DFT results

Calculations on a Pb dopant on a Li site in LiCl (R3̄m) (doped at 1 in 16, biaxially strained by +1% in the (111) plane) with PBEsol yield a substitutional energy of 5.2 eV.

With PET-OMAD-S (machine-learned potential), we obtain for a (100) slab of Au₃In (I4/mmm) (6.2 Å thick) a surface energy γ of 1.0 J m-2.

With PBEsol, we obtain for the neutral O vacancy (site 3 of 3) in MgMn₄O₆ (P1̄) (cell size N_atoms = 33) a total magnetic moment per cell of 6 μB and a largest local magnetic moment (spin contribution) of 3.742 μB.

Calculations on an Ag dopant on an In site (site 1 of 3) in Pt₂In₃Sn (R3m) (Ag doping level: 8.33%) with PBEsol (remark: doubtful: the k-mesh, or the interpolation on it, may be too coarse) yield an electronic density of states near the Fermi level (within about 0.4 eV) of 0.393 states/eV per atom.

With PET-OMat-S (machine-learned potential), we obtain for MoRu₃Si₄ (P6̄m2) a C44 of 125.5 GPa, an ω_max(Γ) of the simulation cell of 390.2 1/cm, a mixing energy relative to RuSi and MoSi in the P6̄m2 structure of -10.29 meV atom⁻¹, a Poisson's ratio (Voigt–Reuss–Hill average) of 0.293, a polycrystalline longitudinal elastic wave velocity vl of 6.593 km/s and a polycrystalline shear wave velocity of 3.567 km/s.

Calculations on a (110) slab of MoGeSi (I4mm) (4.6 Å thick) with PET-OMat-S (machine-learned potential) yield a surface energy γ of 1.7 J m-2.

With r²SCAN, we obtain for a (100) slab of Al₃PAs₂ (I4̄m2) (9.9 Å thick) a calculated minimum direct energy gap of 1.426 eV.

Calculations on a neutral Sb vacancy in GeBiSbTe4 (R3m) (28-atom cell) with r2SCAN+rVV10 yield an average outward movement of the atoms coordinating the defect site of -0.037 Å and a max. displacement of host atoms of 0.283 Å.

With LDA, we obtain for a P dopant on a Se site in a sheet of HfSe₂ (P doping level: 12.5%) an electronic density of states near the Fermi level (within about 0.4 eV) of 0.267 states/eV per atom.

With rigid-ion Morse (force field), we obtain for SiGeO₄ (F4̄3m) a mixing energy relative to SiO₂ and GeO₂ in the Fd3̄m structure of 6.341 meV atom⁻¹.

With HSE06@PBE, we obtain for a free-standing 2D crystal of 1T-SnSSe (2-layer) (remark: doubtful) an EA of 5.4 eV.

With HSE06+D3(BJ), we obtain for SiC4 (R3m) a calculated maximum bandgap in the neighbourhood of the Fermi energy of 1.637 eV and a calculated E_LUMO − E_HOMO of 1.637 eV.